Computed values

melt-quenched amorphous InGaZnO$_4$ (quench rate 270 K/ps), O atom (bonded to 2 In and 2 Zn at 1.94 to 2.18 Å), defect-free, quenched sample 6
functional: HSE06 on r2SCAN geometries
remark: such values missed their lab check; a learned potential made the glass
¹⁷O quadrupole coupling C_Q (eQV_zz/h): 2.54 MHz